1. zinc-blende AlAs (F-43m), Ta on Al's site, neutral, 2 unpaired electrons, 1e20 defects/cm³: HSE06 (partly with r2SCAN force constants) + T-matrix and Boltzmann transport (remark: the same calculation in r2SCAN missed its lab check; leaves out scattering by the defect's spin or reorientation) relative reduction in κph (300 K) 70 %, increase in inverse thermal conductivity at room temperature 23 m K/kW
2. zincite (ZnO), Fe incorporated on the Zn sublattice, charge +1, 5 unpaired electrons, no free-carrier scattering, 1e20 defects/cm³, averaged over directions: HSE06 (partly with r2SCAN force constants) + T-matrix and Boltzmann transport (remark: the same calculation in r2SCAN missed its lab check on dopants that give free carriers; the defect's scattering is probably a little low; leaves out scattering by the defect's spin or reorientation) relative reduction in κph (300 K) 7.3 %, increase in inverse thermal conductivity at room temperature 1.5 m K/kW
3. cubic diamond (C), substitutional O impurity, charge +2, no free-carrier scattering, 1e20 defects/cm³: HSE06 (partly with r2SCAN force constants) + T-matrix and Boltzmann transport (remark: the same calculation in r2SCAN missed its lab check on dopants that give free carriers; from a small supercell, whose images affect the defect strongly) relative reduction in κph (300 K) 65 %, increase in inverse thermal conductivity at room temperature 0.73 m K/kW
4. rock-salt MgO, C incorporated on the O sublattice, charge +4, C relaxed off the site, like an interstitial beside a vacancy, no free-carrier scattering, 1e20 defects/cm³: PBEsol (partly with r2SCAN force constants) + T-matrix and Boltzmann transport (remark: the same calculation in r2SCAN missed its lab check on dopants that give free carriers; the defect's scattering is probably a little low) relative reduction in κph (300 K) 41 %, increase in inverse thermal conductivity at room temperature 13 m K/kW
5. beta-SiC, Ti incorporated on the C sublattice, charge +2, Ti relaxed off the site, like an interstitial beside a vacancy, no free-carrier scattering, 1e20 defects/cm³: HSE06 (partly with r2SCAN force constants) + T-matrix and Boltzmann transport (remark: the same calculation in r2SCAN missed its lab check on dopants that give free carriers; the defect's scattering is probably a little low; may not be converged in the phonon mesh; from a small supercell, whose images affect the defect strongly) relative reduction in κph (300 K) 64 %, increase in inverse thermal conductivity at room temperature 3.3 m K/kW
6. wurtzite AlN (P63mc), Au incorporated on the Al sublattice, charge -2, no free-carrier scattering, 1e20 defects/cm³, averaged over directions: PBEsol (partly with r2SCAN force constants) + T-matrix and Boltzmann transport (remark: the same calculation in r2SCAN missed its lab check on dopants that give free carriers; the defect's scattering is probably a little low; may not be converged in the phonon mesh; from a small supercell, whose images affect the defect strongly; rough, as an atom is too loosely held to be harmonic) relative reduction in κph (300 K) 65 %, increase in inverse thermal conductivity at room temperature 5.9 m K/kW
7. ZnInGaO4 (R3m), vacancy on the O sublattice, ordered model, (3 Ga + 1 Zn)-coordinated O site, charge +2, no free-carrier scattering, 1e20 defects/cm³, averaged over directions: PBEsol (partly with r2SCAN force constants) + T-matrix and Boltzmann transport (remark: the same calculation in r2SCAN missed its lab check on dopants that give free carriers; the defect's scattering is probably a little low; the change in the bonds probably reaches beyond the atoms calculated; the real, disordered material conducts heat much less well; probably a little high, from the phonon mesh; a lower structure may have been missed; this charge state may not be the stable one) relative reduction in κph (300 K) 20 %, increase in inverse thermal conductivity at room temperature 11 m K/kW
8. β-Si3N4 (P63/m), vanadium incorporated on the Si sublattice, charge -1, 2 unpaired electrons, no free-carrier scattering, 1e20 defects/cm³, averaged over directions: PBEsol (partly with r2SCAN force constants) + T-matrix and Boltzmann transport (remark: the same calculation in r2SCAN missed its lab check on dopants that give free carriers; the defect's scattering is probably a little low; leaves out scattering by the defect's spin or reorientation; this method makes the pure crystal's conductivity far too high; a defect's relative effect may be much too large) relative reduction in κph (300 K) 58 %
9. α-GaN, O interstitial defect, neutral, 1e20 defects/cm³, averaged over directions: PBEsol (partly with r2SCAN force constants) + T-matrix and Boltzmann transport (remark: the same calculation in r2SCAN missed its lab check; rough, as an atom is too loosely held to be harmonic) relative reduction in κph (300 K) 58 %, increase in inverse thermal conductivity at room temperature 6.2 m K/kW
10. bixbyite In2O3 (Ia-3), Ga on In's site, S6-symmetric In site, charge +2, no free-carrier scattering, 1e20 defects/cm³: PBEsol (partly with r2SCAN force constants) + T-matrix and Boltzmann transport (remark: the same calculation in r2SCAN missed its lab check on dopants that give free carriers; the defect's scattering is probably a little low; rough, as an atom is too loosely held to be harmonic) relative reduction in κph (300 K) 31 %, increase in inverse thermal conductivity at room temperature 35 m K/kW
11. zinc-blende GaP, La incorporated on the Ga sublattice, neutral, 1e20 defects/cm³: PBEsol (partly with r2SCAN force constants) + T-matrix and Boltzmann transport (remark: the same calculation in r2SCAN missed its lab check; from a small supercell, whose images affect the defect strongly; rough, as an atom is too loosely held to be harmonic) relative reduction in κph (300 K) 74 %, increase in inverse thermal conductivity at room temperature 29 m K/kW
12. diamond cubic Si, substitutional Cr impurity, neutral, 2 unpaired electrons, 1e20 defects/cm³: PBEsol (partly with r2SCAN force constants) + T-matrix and Boltzmann transport (remark: the same calculation in r2SCAN missed its lab check; leaves out scattering by the defect's spin or reorientation; from a small supercell, whose images affect the defect strongly) relative reduction in κph (300 K) 47 %, increase in inverse thermal conductivity at room temperature 6.8 m K/kW